Computed values

Intact adsorbed trisilylamine on Ru(0001), with a quarter layer of O in hcp hollows (2×2) (coverage 0.99 per nm²) was studied in r²SCAN on r²SCAN+rVV10 geometries (remark: at best metastable, as a reacted form is lower), where its work function Φ of the adsorbate/substrate system equals 4.41 eV.

Within r²SCAN on r²SCAN+rVV10 geometries, intact adsorbed acetylacetone (enol) on bare Al(111) (coverage 0.91 per nm²) is found to have a work function Φ of the adsorbate/substrate system of 3.71 eV.

Intact adsorbed C2H4 on bare (100) face of TiN (surface concentration Γ = 0.86 nm⁻²) was studied in r²SCAN on r²SCAN+rVV10 geometries, where its work function Φ of the adsorbate/substrate system equals 2.61 eV.

Within r²SCAN on r²SCAN+rVV10 geometries, intact adsorbed H2O on bare (110) face of RuAl (surface concentration Γ = 1.00 nm⁻²) is found to have a work function Φ of the adsorbate/substrate system of 4.17 eV.

Within r²SCAN on r²SCAN+rVV10 geometries, intact adsorbed BCl3 on clean Ir(111) surface (surface concentration Γ = 0.98 nm⁻²) (remark: at best metastable, as a reacted form is lower) is found to have a work function Φ of the adsorbate/substrate system of 5.61 eV.

Within r²SCAN on r²SCAN+rVV10 geometries, reacted hexafluorobutadiene (split into C4F5 (on Co and Si) and F (on Si)) on adsorbate-free (111) surface of CoSi2 with Si/Co/Si as its top three atomic layers (surface concentration Γ = 0.91 nm⁻²) (remark: other products may be lower) is found to have a work function Φ of the adsorbate/substrate system of 6.12 eV.

Within r²SCAN on r²SCAN+rVV10 geometries, intact adsorbed AlMe2(OiPr) on TiSi2(001) (Strukturbericht C54, clean surface) (surface concentration Γ = 0.64 nm⁻²) (remark: the thin slab distorts; the surface is metastable, as it has a lower form; a bond of the surface opens) is found to have a work function Φ of the adsorbate/substrate system of 3.44 eV.

Reacted Si(nPr)Cl3 (split into C3H7Cl2Si (on O) and Cl (on Mo)) on Mo(110) surface with a 1/2 ML (2×1) oxygen overlayer in threefold sites (surface concentration Γ = 0.89 nm⁻²) was studied in r²SCAN on r²SCAN+rVV10 geometries (remark: other products may be lower), where its work function Φ of the adsorbate/substrate system equals 4.59 eV.

Reacted CF3 (split into CF2 (on Si) and F (on Si)) on NiSi(010) (clean surface, Pnma indexing, b = shortest axis) (surface concentration Γ = 0.89 nm⁻²) was studied in r²SCAN on r²SCAN+rVV10 geometries (remark: the thin slab distorts; the surface is metastable, as it has a lower form; other products may be lower), where its work function Φ of the adsorbate/substrate system equals 5.29 eV.

Within r²SCAN on r²SCAN+rVV10 geometries, the adsorbed product of the step Hf(NMe2)4 → Hf(NMe2)3* + NMe2* on clean W(110) surface (surface concentration Γ = 0.88 nm⁻²) (remark: the product may have lower forms) is found to have a work function Φ of the adsorbate/substrate system of 3.10 eV.

Reacted Cl2 (split into 2 × Cl (on Co)) on clean Co(0001) surface (surface concentration Γ = 1.19 nm⁻²) was studied in r²SCAN on r²SCAN+rVV10 geometries (remark: other products may be lower), where its work function Φ of the adsorbate/substrate system equals 5.00 eV.

Within r²SCAN on r²SCAN+rVV10 geometries, adsorbed atomic S on bare (110) face of NiAl (surface concentration Γ = 1.08 nm⁻²) is found to have a work function Φ of the adsorbate/substrate system of 4.90 eV.

Intact adsorbed HBr on bare Rh(111) (coverage 1.01 per nm²) was studied in r²SCAN on r²SCAN+rVV10 geometries (remark: at best metastable, as a reacted form is lower), where its work function Φ of the adsorbate/substrate system equals 4.59 eV.